First-principles data

interstitial F in the Ru(0001) subsurface (F coverage of 1.7 atoms/nm², most favorable site 2.15 to 4.3 Å beneath the surface) was studied in RPBE on rescaled rev-vdW-DF2 geometries (remark: the same calculation in rev-vdW-DF2 missed its lab check on pure metals), where its absorption energy (F taken from gaseous HF minus ½ H2, negative if exothermic) equals 6.29 eV and its energy relative to F on the surface equals 6.43 eV. subsurface interstitial Cl under the Si-terminated tetragonal MoSi2(112) surface (1.2 Cl atoms/nm², most stable site up to 2.15 Å deep) was studied in BEEF-vdW on rescaled rev-vdW-DF2 geometries (remark: the same calculation in rev-vdW-DF2 missed its lab check on pure metals; a host atom moved far off its site; metastable, as a structure with a displaced host atom lies over 1 eV lower), where its absorption energy (Cl taken from gaseous HCl minus ½ H2, negative if exothermic) equals 7.18 eV and its energy relative to Cl on the surface equals 8.66 eV. subsurface interstitial Cl under the Al-terminated RuAl(100) surface (1.4 Cl atoms/nm², most stable site 2.15 to 4.3 Å deep) was studied in r²SCAN+rVV10 on rescaled rev-vdW-DF2 geometries (remark: the same calculation in rev-vdW-DF2 missed its lab check on pure metals), where its absorption energy (Cl taken from gaseous HCl minus ½ H2, negative if exothermic) equals 5.61 eV and its energy relative to Cl on the surface equals 7.63 eV. Within r²SCAN+rVV10 on rescaled rev-vdW-DF2 geometries, interstitial N in the Cu(111) subsurface (N coverage of 2.0 atoms/nm², most favorable site 2.15 to 4.3 Å beneath the surface) (remark: the same calculation in rev-vdW-DF2 missed its lab check on pure metals) is found to have an absorption energy (N taken from gaseous NH3 minus 3/2 H2, negative if exothermic) of 2.92 eV and an energy relative to N on the surface of 0.65 eV. interstitial O in the Pd(111) subsurface (O coverage of 1.7 atoms/nm², most favorable site 2.15 to 4.3 Å beneath the surface) was studied in r²SCAN+rVV10 on rescaled rev-vdW-DF2 geometries (remark: the same calculation in rev-vdW-DF2 missed its lab check on pure metals), where its absorption energy (O taken from gaseous H2O minus H2, negative if exothermic) equals 2.93 eV and its energy relative to O on the surface equals 2.06 eV. Within BEEF-vdW on rescaled rev-vdW-DF2 geometries, subsurface interstitial O under the Pt(111) surface (2.1 O atoms/nm², most stable site 2.15 to 4.3 Å deep) (remark: the same calculation in rev-vdW-DF2 missed its lab check on pure metals) is found to have an absorption energy (O taken from gaseous H2O minus H2, negative if exothermic) of 3.75 eV and an energy relative to O on the surface of 2.49 eV. subsurface N interstitial at the Si-terminated (112) surface of tetragonal WSi$_{2}$ (1.2 nitrogen atoms per nm², in the most stable of the sites lying up to 2.15 Å under the surface) was studied in BEEF-vdW on rescaled rev-vdW-DF2 geometries (remark: the same calculation in rev-vdW-DF2 missed its lab check on pure metals), where its absorption energy (N taken from gaseous NH3 minus 3/2 H2, negative if exothermic) equals 2.07 eV and its energy relative to N on the surface equals 2.11 eV. interstitial O in the W(110) subsurface (O coverage of 1.8 atoms/nm², most favorable site 2.15 to 4.3 Å beneath the surface) was studied in RPBE on rescaled rev-vdW-DF2 geometries (remark: the same calculation in rev-vdW-DF2 missed its lab check on pure metals), where its absorption energy (O taken from gaseous H2O minus H2, negative if exothermic) equals 3.43 eV and its energy relative to O on the surface equals 4.96 eV. interstitial Si in the Ir(111) subsurface (Si coverage of 1.7 atoms/nm², most favorable site 2.15 to 4.3 Å beneath the surface) was studied in BEEF-vdW on rescaled rev-vdW-DF2 geometries (remark: the same calculation in rev-vdW-DF2 missed its lab check on pure metals; metastable, as a structure with a displaced host atom lies over 1 eV lower), where its absorption energy (Si taken from solid Si, negative if exothermic) equals 3.00 eV and its energy relative to Si on the surface equals 4.22 eV. Within RPBE on rescaled rev-vdW-DF2 geometries, interstitial H in the Rh(110) subsurface (H coverage of 1.6 atoms/nm², most favorable site 2.15 to 4.3 Å beneath the surface) (remark: the same calculation in rev-vdW-DF2 missed its lab check on pure metals) is found to have an absorption energy (H taken from gaseous ½ H2, negative if exothermic) of 0.42 eV and an energy relative to H on the surface of 0.69 eV. Within RPBE on rescaled rev-vdW-DF2 geometries, P at a subsurface interstitial site of Si-terminated CoSi$_{2}$(111) (P coverage of 2.0 atoms/nm², most favorable site 2.58 to 5.16 Å beneath the surface) (remark: the same calculation in rev-vdW-DF2 missed its lab check on pure metals; the thin clean slab is slightly more stable with its upper planes slid; metastable, as a structure with a displaced host atom lies over 1 eV lower) is found to have an absorption energy (P taken from gaseous PH3 minus 3/2 H2, negative if exothermic) of 2.88 eV and an energy relative to P on the surface of 3.11 eV. subsurface interstitial H under the Al-terminated γ-TiAl(110) surface (indices of the four-atom cell, 1.5 H atoms/nm², most stable site up to 2.15 Å deep) was studied in rev-vdW-DF2 (remark: this method missed its lab check on pure metals), where its absorption energy (H taken from gaseous ½ H2, negative if exothermic) equals -0.05 eV and its energy relative to H on the surface equals 0.48 eV. subsurface interstitial Cl under the Si-terminated NiSi2(111) surface (2.0 Cl atoms/nm², most stable site 2.58 to 5.16 Å deep) was studied in rev-vdW-DF2 (remark: this method missed its lab check on pure metals; a whole plane shifted sideways, so it may depend on the slab's size), where its absorption energy (Cl taken from gaseous HCl minus ½ H2, negative if exothermic) equals 5.09 eV and its energy relative to Cl on the surface equals 6.39 eV. Within r²SCAN+rVV10 on rescaled rev-vdW-DF2 geometries, interstitial N in the Mo(111) subsurface (N coverage of 1.9 atoms/nm², most favorable site 2.15 to 4.3 Å beneath the surface) (remark: the same calculation in rev-vdW-DF2 missed its lab check on pure metals) is found to have an absorption energy (N taken from gaseous NH3 minus 3/2 H2, negative if exothermic) of 1.03 eV and an energy relative to N on the surface of 1.66 eV. Within BEEF-vdW on rescaled rev-vdW-DF2 geometries, subsurface interstitial C under the Al/Rh-terminated RhAl(110) surface (1.3 C atoms/nm², most stable site 2.15 to 4.3 Å deep) (remark: the same calculation in rev-vdW-DF2 missed its lab check on pure metals) is found to have an absorption energy (C taken from gaseous CH4 minus 2 H2, negative if exothermic) of 4.90 eV and an energy relative to C on the surface of 1.70 eV. boron interstitial in the subsurface region of θ-CuAl$_{2}$(001) (Al-terminated) (B coverage of 1.4 atoms/nm², most favorable site 2.15 to 4.3 Å beneath the surface) was studied in RPBE on rescaled rev-vdW-DF2 geometries (remark: the same calculation in rev-vdW-DF2 missed its lab check on pure metals), where its absorption energy (B taken from gaseous BH3 minus 3/2 H2, negative if exothermic) equals 0.30 eV and its energy relative to B on the surface equals 0.26 eV. Within BEEF-vdW on rescaled rev-vdW-DF2 geometries, C at a subsurface interstitial site of the Co/Si-terminated CoSi(100) surface (1.3 carbon atoms per nm², in the most stable of the sites lying up to 2.15 Å under the surface) (remark: the same calculation in rev-vdW-DF2 missed its lab check on pure metals; the clean slab may be magnetic) is found to have an absorption energy (C taken from gaseous CH4 minus 2 H2, negative if exothermic) of 3.52 eV. Cl at a subsurface interstitial site of the Ni/Si-terminated NiSi(111) surface (axes b < a < c, 1.3 Cl atoms/nm², most stable site 2.15 to 4.3 Å deep) was studied in RPBE on rescaled rev-vdW-DF2 geometries (remark: the same calculation in rev-vdW-DF2 missed its lab check on pure metals; a whole plane shifted sideways, so it may depend on the slab's size; metastable, as a structure with a displaced host atom lies over 1 eV lower), where its absorption energy (Cl taken from gaseous HCl minus ½ H2, negative if exothermic) equals 5.68 eV and its energy relative to Cl on the surface equals 6.93 eV. subsurface interstitial P under the Si-terminated MnP-type RhSi(011) surface (axes b < a < c, 1.3 P atoms/nm², most stable site 2.15 to 4.3 Å deep) was studied in BEEF-vdW on rescaled rev-vdW-DF2 geometries (remark: the same calculation in rev-vdW-DF2 missed its lab check on pure metals; a whole plane shifted sideways, so it may depend on the slab's size; metastable, as a structure with a displaced host atom lies lower), where its absorption energy (P taken from gaseous PH3 minus 3/2 H2, negative if exothermic) equals 2.28 eV and its energy relative to P on the surface equals 3.11 eV. Within BEEF-vdW on rescaled rev-vdW-DF2 geometries, O at a subsurface interstitial site of Si-terminated NbSi$_{2}$(10-12) (O coverage of 1.0 atoms/nm², most favorable site 2.15 to 4.3 Å beneath the surface) (remark: the same calculation in rev-vdW-DF2 missed its lab check on pure metals) is found to have an absorption energy (O taken from gaseous H2O minus H2, negative if exothermic) of 1.53 eV and an energy relative to O on the surface of 2.93 eV. O at a subsurface interstitial site of Al-terminated Al$_{3}$Ti(110) (1.4 oxygen atoms per nm², in the most stable of the sites lying up to 2.15 Å under the surface) was studied in RPBE on rescaled rev-vdW-DF2 geometries (remark: the same calculation in rev-vdW-DF2 missed its lab check on pure metals), where its absorption energy (O taken from gaseous H2O minus H2, negative if exothermic) equals 0.01 eV and its energy relative to O on the surface equals 1.55 eV. H at a subsurface interstitial site of Sc-terminated ScSi(010) (axes c < a < b, 1.7 H atoms/nm², most stable site up to 2.15 Å deep) was studied in r²SCAN+rVV10 on rescaled rev-vdW-DF2 geometries (remark: the same calculation in rev-vdW-DF2 missed its lab check on pure metals), where its absorption energy (H taken from gaseous ½ H2, negative if exothermic) equals 0.46 eV and its energy relative to H on the surface equals 0.85 eV. subsurface interstitial N under the ferromagnetic Co(0001) surface (N coverage of 2.1 atoms/nm², most favorable site 2.15 to 4.3 Å beneath the surface) was studied in r²SCAN+rVV10 on rescaled rev-vdW-DF2 geometries (remark: the same calculation in rev-vdW-DF2 missed its lab check on pure metals), where its absorption energy (N taken from gaseous NH3 minus 3/2 H2, negative if exothermic) equals 1.66 eV and its energy relative to N on the surface equals 0.82 eV. Within BEEF-vdW on rescaled rev-vdW-DF2 geometries, Cl at a subsurface interstitial site of the Al/Sc-terminated Al$_{3}$Sc(111) surface (Cl coverage of 1.1 atoms/nm², most favorable site 2.15 to 4.3 Å beneath the surface) (remark: the same calculation in rev-vdW-DF2 missed its lab check on pure metals; a host atom moved far off its site) is found to have an absorption energy (Cl taken from gaseous HCl minus ½ H2, negative if exothermic) of 3.73 eV and an energy relative to Cl on the surface of 5.30 eV. Within r²SCAN+rVV10 on rescaled rev-vdW-DF2 geometries, B at a subsurface interstitial site of Si-terminated TaSi$_{2}$(10-12) (1.0 boron atoms per nm², in the most stable of the sites lying up to 2.15 Å under the surface) (remark: the same calculation in rev-vdW-DF2 missed its lab check on pure metals) is found to have an absorption energy (B taken from gaseous BH3 minus 3/2 H2, negative if exothermic) of -0.62 eV and an energy relative to B on the surface of 0.33 eV.